Simulation summary

Q: What does PBE0-D3(BJ) on r2SCAN+rVV10 geometries give for the reaction Si-F + H2S → Si-SH + HF of one molecule with one Si-F bond in amorphous silicon oxyfluoride (SiOF) whose F atomic fraction is 7% (represented by Si36F8O68) (mean over 3 typical bonds) (remark: the same calculation in r2SCAN+rVV10 missed its lab check on reaction energies; the glass is a bond-switching model)?
A: The energy change on reaction (starting from the free gas and the empty glass, by-product lost to the gas phase, negative if energetically favoured) is 0.85 eV.

Q: What does DD-PBE0 on HSE06 geometries give for F substituting for O next to Ti substituting for Hf in hafnium(IV) oxide (HfO2) (Pca21) (charge -1, spin 1, on the O site with 3 Hf at a mean 2.10 Å, about C1 symmetry, nucleus: Ti with 6 O at 2.16 to 2.39 Å and 1 F at 2.20 Å, part of the defect and with the most spin) (remark: transition-metal guests' couplings missed their lab check; much of the isotropic part may be the PAW potential's error; the electron may be partly the host's own; the orbital term is left out, and may be large)?
A: The ⁴⁷Ti isotropic hyperfine coupling constant is 41.8 MHz.

Q: What does r2SCAN+rVV10 give for the band of the bend of OH bonded to In and Zn (the higher in wavenumber of 2 such; one mode per cell) at the reacting site after the step O-H* + O-SiH2(NEt2)* → (O)2SiH2* + HNEt2 (earlier: SiH2(NEt2)2 binds at O-H and loses NEt2 as HNEt2) on amorphous InGaZnO4 surface with 6.9 OH groups per nm² (1.2 nm² cell) (remark: not checked against measurements; one small patch, and a learned potential made the glass; the product may have lower forms)?
A: The surface-normal component of the infrared intensity per cell is 1.0 km/mol.

Q: What does r2SCAN-D4//ωB97X-D3(BJ) give for the reaction AlH(CH3)2 + CH3C(O)OH → AlH(CH3C(O)O)(CH3) + CH4 in the gas phase (remark: the same calculation in ωB97M-V missed its lab check on activation energies)?
A: The ΔH‡ (298 K, singlet path, vs. separated reactants) is -103.3 kJ mol⁻¹.

Q: What does r2SCAN+rVV10//rev-vdW-DF2 give for the reaction 22 TiSi(s) + Ti(C6H6)2(g) → 11 TiSi2(s) + 12 TiC(s) + 6 H2(g) (remark: this method missed its lab check, putting depositions too far uphill)?
A: The reaction energy (electronic) is -7.01 eV, the Gibbs free energy of reaction at 200 °C and 1 bar partial pressure of each gas is -11.31 eV, the Gibbs free energy of reaction at 300 °C and 1 bar partial pressure of each gas is -11.89 eV and the Gibbs free energy of reaction at 400 °C and 1 bar partial pressure of each gas is -12.47 eV.

Task: estimate the DFT-PBEsol result for the 8-formula-unit SrTiO3 perovskite supercell with 1 Pb substituted for Sr (stress-free) (remark: not checked against measurements).
Answer: ΔE vs. 0.875 SrTiO3 (perovskite) + 0.125 PbTiO3 (perovskite) 7.2 meV per formula unit

Task: estimate the CCSD(T) with measured sublimation enthalpies and rev-vdW-DF2's formation energy of the solid result for the reaction TiF4(gas) + 4 SiH3CH3(gas) ⟶ TiSi2(solid) + 2 SiF2(gas) + 4 H2(gas) + 4 CH4(gas).
Answer: ΔH_rxn(298 K) -0.13 eV

Q: What does ωB97X-D3(BJ) give for the product adduct in the gas-phase ligand-exchange reaction of WCl5 with Ga(CH3)3 to give W(CH3)Cl4 and Ga(CH3)2Cl (doublet)?
A: The scissile W–Cl bond distance is 2.60 Å, the Mayer bond order (MBO) of the W–Cl bond cleaved during the reaction is 0.48, the scissile Ga–C bond distance is 5.17 Å, the Mayer bond order (MBO) of the Ga–C bond cleaved during the reaction is 0.00, the r(W–C) for the bond made in the reaction is 2.10 Å and the tungsten-carbon bond order from Mayer analysis for the bond that the reaction forms is 1.11.

Q: What does DFT-HSE06 give for Mg substituting for Bi in BiSbTe3 (P2/m) (an ordered alloy)?
A: The nearest-neighbour distance dNN of Mg (neighbour: Te), charge -1 is 2.92 Å and the magnesium displacement from the lattice site in the -1 charge state is 0.10 Å.

Task: estimate the ωB97X-D3(BJ) result for gaseous Pt(CO)2(NMe3) (name: dicarbonyl(trimethylamine)platinum).
Answer: zero point energy (ZPE) 3.791 eV

Q: What does harmonic transition-state theory on RPBE//rev-vdW-DF2 give for the reaction Rh(acac)3* + O* → Rh(CH3C(O)CHC(CH2)O)(acac)2* + OH* on Rh(211) precovered with 5.6 O per nm² (1.78 nm² cell, acac: acetylacetonate) (remark: the layer rearranges into a higher form than its reference, and a lower one may exist; may be too fast, as any rise to the separated fragments isn't counted)?
A: The log10 of the forward rate constant in s⁻¹ at 200 °C, per site at unit coverages is -5.0, the log10 of the forward rate constant in s⁻¹ at 300 °C, per site at unit coverages is -2.0 and the log10 of the forward rate constant in s⁻¹ at 400 °C, per site at unit coverages is 0.1.

Task: estimate the r2SCAN+rVV10 result for the etch step CF4(g) → CF3 (on 3 Ta) + F (on 3 Ta) (CF4 breaking its C-F bond) on adsorbate-free θ-phase TaN(0001) ending in Ta (0.89 nm² cell) (remark: not checked against measurements; a structure isn't fully relaxed; the surface is metastable, as it has a lower form).
Answer: activation energy of the reverse reaction 4.06 eV

Task: estimate the DFT-r2SCAN result for Si_W in a-W50Si20N30 (mean over sites) (remark: not checked against measurements; a learned potential made the glass).
Answer: E_sub (vs. bulk Si and bulk W) 0.37 eV

Task: estimate the PBEsol ΔSCF on r2SCAN+rVV10 geometries result for an N atom (in FN; bonded to F, and to Si and Ge of the surface) of reacted NF3 (split into FN (on Ge and Si), F (on Si) and F (on Ge)) on clean, dimerized Si0.5Ge0.5(100) with p(2x2) dimer buckling (coverage 0.82 per nm²) (remark: not checked against measurements; one random arrangement of the alloy; other products may be lower; less sure, as electrons probably drifted into a level that the hole pulls down).
Answer: XPS chemical shift of N 1s vs. N bonded to 3 F in NF3(g) -10.38 eV

Task: estimate the r2SCAN-D4//ωB97X-D3(BJ) result for the gas-phase dissociative ionization e⁻ + SbH2(OtBu) → SbH2⁺ + OtBu + 2 e⁻ (remark: not checked against measurements).
Answer: Eth (thermochemical, 0 K) 11.40 eV

Q: What does RPBE//rev-vdW-DF2 give for MoO2(CH3)I(a) → MoO2I(a) + CH3(a) on the molybdenum (111) surface (remark: this method puts whole depositions too far uphill; a pose with a barely broken bond is lower)?
A: The reaction energy with each species adsorbed separately is -0.42 eV.